Simulation summary

When an Al atom (in C6H19AlN3; bonded to 3 N, and to O of the surface) of reacted Al(NMe2)3 (turned into C6H19AlN3 (with H from the slab, on Al and O)) on a-Al2O3 (7.2 OH/nm²) (areal coverage of 0.90 per square nanometer) is calculated with r2SCAN ΔSCF on r2SCAN+rVV10 geometries (remark: its lab check passed, but had no case like this; one small patch, and a learned potential made the glass; the surface is metastable, as it has a lower form; other products may be lower), the Al 2p3/2 relative binding energy (substrate line set to zero) is 0.06 eV, the Al 2p3/2 initial-state shift vs. the substrate line is 0.09 eV and the final-state relaxation term in BE(Al 2p3/2) − BE(substrate Al 2p3/2) is -0.03 eV.